Simulation summary

* yttrium aluminum nitride YAl3N4 (space group #8), Sc_Al, alloy with ordered site occupancy, 2a crystallographic site with 4 adjacent nitrogen atoms, 1.95 Å away on average: DD-RSH-CAM (remark: this charge state isn't settled) shortest Sc–N separation, defect charge +2 2.05 Å, magnitude of the Sc displacement from its lattice site for defect charge +2 0.62 Å, shortest Sc–N separation, defect charge +1 2.02 Å, magnitude of the Sc displacement from its lattice site for defect charge +1 0.16 Å, shortest Sc–N separation, defect charge 0 2.03 Å, magnitude of the Sc displacement from its lattice site for defect charge 0 0.13 Å